Simulation summary

crystal	symmetry	system	method	result
tetragonal MoRu	P4/mmm	keeping the NbRu lattice	PBE	density of states within about 0.2 eV of the Fermi level 1.683 states/eV per atom; mean Fermi velocity 3.803 10⁵ m/s
orthorhombic Si6Ta2V	Fmmm	-	SevenNet-l3i5 (machine-learned potential)	bulk modulus 233 GPa